Calculated properties

When BaBPO5 (P3121) is calculated with HSE, the computed largest energy gap near the Fermi level is 7.570 eV and the computed occupied-unoccupied gap is 7.570 eV.
When the (1 0 0) surface of Ti-Nb-Mo compound Ti2Nb5Mo (I4/mmm, no. 139) (6.8 Å thick film) is calculated with HSE, the DOS within ~0.2 eV of EF is 0.847 states/eV per atom.
When Hf6Ni2CO (C2/m) is calculated with r²SCAN, the atomic volume is 15.7 Å^3/atom.
When tetragonal Nb4N3 is calculated with r²SCAN, the DOS within ~0.4 eV of EF is 0.376 states/eV per atom.
When Zr4CO (P2/m) is calculated with r2SCAN-L, the DOS within ~0.4 eV of EF is 0.765 states/eV per atom.
When TiMnSb (titanium manganese antimonide) (P4/nmm, no. 129) is calculated with GAM, the heat of formation is -0.02 eV/atom.
We ran r²SCAN on the (1 1 0) surface of Ti-Cu compound Ti3Cu2 (I4/mmm, no. 139) (6.5 Å thick film) and found that its E_surf is 1.87 J m-2.
When the Li(Pd) defect (site 2 of 3) in Mg-Pd-Sn compound Mg2Pd3Sn2 (R3m, no. 160) (1/12 substitution) is calculated with r²SCAN, the energy of substitution is 0.94 eV.
When the (110) surface of Hf3SiC (Cmcm) (9.7 Å film) is calculated with rev-vdW-DF2, the workfunction is 3.69 eV.
We ran PET-OMAD-S (machine-learned potential) on the (1 0 0) surface of In2Ga2AlAs5 (indium gallium aluminum arsenide) (I-4m2, no. 119) (4.1 Å thick film) and found that its E_surf is 0.53 J m-2.
We ran HSE on the (1 0 0) surface of Rh-In-Sn compound Rh2InSn (I4/mmm, no. 139) (8.7 Å thick film) (remark: doubtful: it includes the strain energy of another functional's geometry) and found that its E_surf is 1.02 J m-2.
When the Nb-Rh-Pt compound Nb2Rh5Pt5 (C2/m, no. 12) is calculated with GGA-PBEsol (remark: without LO-TO splitting), the maximum zone-center phonon frequency (no LO-TO splitting) is 221 cm-1.
We ran GGA-PBEsol on S substituting for O (4-fold site) in Co4B6O13 (I-43m) (1 in 26) (remark: not the ground state) and found that its total spin magnetic moment of the cell is 24 μB and its maximum site-projected spin moment is 2.474 μB.
When the (1 1 0) surface of calcium pyroniobate (Ca2Nb2O7) (C2/m, no. 12) (16.4 Å thick film) is calculated with vdW-DF3-opt1, the valence band maximum below the vacuum level is 6.80 eV.
When Si substituting for Ge in Yb2SnGe2 (P4/mbm) (1 in 12) is calculated with HSE, the DOS within ~0.4 eV of EF is 0.350 states/eV per atom.
We ran BEEF-vdW on a neutral Pt vacancy (6-fold site) in BaLaPt8B2 (P6/mmm) (36-atom cell, from the pure elements) (remark: doubtful: it includes the strain energy of another functional's geometry) and found that its formation energy is 0.44 eV.
When a thin (110)-oriented layer of Pd8Te (palladium telluride) (thickness ~12 Å, Ni replacing the outermost Pd atoms) is calculated with GGA-PBEsol, the net spin moment is 0.13 μB per atom.
When a (1 0 0)-oriented Cd5STe4 surface (I-4m2, no. 119) (6.8 Å thick film) is calculated with r2SCAN+SOC (remark: doubtful: it includes the strain energy of another functional's geometry), the E_surf is 0.31 J m-2.
We ran SOGGA on the (11-20) surface of Zr4AlC2Sb (P-6m2) (8.3 Å film) and found that its computed bandgap is 0.00 eV.
When Cd2HgSe2Te (P3m1) is calculated with PET-OMAD-S (machine-learned potential), the heat of formation is -0.39 eV/atom.
When the (010) surface of In3Al2PSb4 (Cm) (6.6 Å film) is calculated with HSE, the EA is 4.42 eV.
When a (1 0 0)-oriented Al2BAs3 surface (I-4m2, no. 119) (9.4 Å thick film) is calculated with N12-SX, the valence band maximum below the vacuum level is 4.92 eV.
When the Pt(Au) defect (8-fold site) in Mg-Au-Bi compound Mg4Au3Bi (R-3m, no. 166) (16.7% Pt doping) is calculated with HSE, the DOS within ~0.4 eV of EF is 0.258 states/eV per atom.
We ran r²SCAN on the Mn(V) defect in VNi3Se4 (vanadium nickel selenide) (P-43m, no. 215) (1/4 substitution) and found that its spin polarization near EF is -12.59 %, its total spin magnetic moment of the cell is 3.999 μB and its maximum site-projected spin moment is 3.081 μB.